Simulation summary

crystal	space group	system	theory	remark	result	observed
LiBC5	Amm2	-	PBEsol+D3	-	DOS within ~0.2 eV of E_F 0.022 states/eV per atom	-
PdNiSi2(010) surface	#11	slab thickness = 10.1 Å	r²SCAN	-	DOS within ~0.2 eV of E_F 0.338 states/eV per atom	-
Nb2WMo2(010) surface	#42	slab thickness = 9.1 Å	GGA-PBEsol	-	DOS within ~0.2 eV of E_F 0.886 states/eV per atom	-
sodium ferrite	#166	-	DFT-LDA	-	DOS within ~0.2 eV of E_F 0.876 states/eV per atom; Fermi velocity averaged over the Fermi surface 0.514 10⁵ m/s; spin polarization near E_F -100 %; maximum local spin moment 0.929 Bohr magnetons	NaFeO2 (β, Pna21): ordered moment = 4.2 μB (for Fe, 290 K)
Mg3Cd	-	(111) slab, thickness ≈ 13 Å	GGA-PBE	-	DOS within ~0.2 eV of E_F 0.466 states/eV per atom	-
gupeiite (triiron silicide)	-	(110) surface plane, slab thickness = 7.9 Å	r²SCAN	-	DOS within ~0.2 eV of E_F 0.695 states/eV per atom; spin polarization near E_F -44.54 %; maximum local spin moment 2.834 Bohr magnetons	-
ZrLiSiAs(100) surface	#129	slab thickness = 7.3 Å	r²SCAN	-	DOS within ~0.2 eV of E_F 0.360 states/eV per atom	-
PtCu3(111) surface	#221	slab thickness = 4.3 Å	r²SCAN	doubtful	DOS within ~0.2 eV of E_F 0.426 states/eV per atom	-